Simulation summary

monoclinic HgCu₂SiSe₃S in Cm, (010) face, terminated by Cu over Se, from the bulk band edges / hybrid DFT (HSE06) / ionization potential (IP): 5.95 eV
trigonal MoWSe₄ in P3̄m1, (0001) face, terminated by Se over Mo, Se, Se and W, from the bulk band edges / hybrid DFT (HSE06) / ionization potential (IP): 5.27 eV
scheelite-type ZnSrF₄, (101) face, terminated by F over Zn, from the bulk band edges / hybrid DFT (HSE06) / ionization potential (IP): 9.96 eV
melilite-type ZnSr₂Ge₂O₇, (110) face, terminated by Sr over 2 O, from the bulk band edges / hybrid DFT (HSE06) / ionization potential (IP): 6.58 eV
trigonal ZnLa₆Ge₂S₁₄ in P3, (101̄0) face, terminated by a half layer of Zn over S, from the bulk band edges / DFT (r2SCAN) / ionization potential (IP): 5.42 eV
Cs2Al2Si3O10 in Fdd2, (010) surface, ending in AlO over O, from the bulk band edges / DFT (r2SCAN) / ionization potential (IP): 7.20 eV
tetragonal In₂GeSe in I4̄2d, (101) face, terminated by a half layer of In over Ge, from the bulk band edges / hybrid DFT (HSE06) / ionization potential (IP): 4.84 eV
YCu2O4 in I41/a, (110) surface, ending in O over 2 Cu, from the bulk band edges / DFT (r2SCAN) / ionization potential (IP): 5.72 eV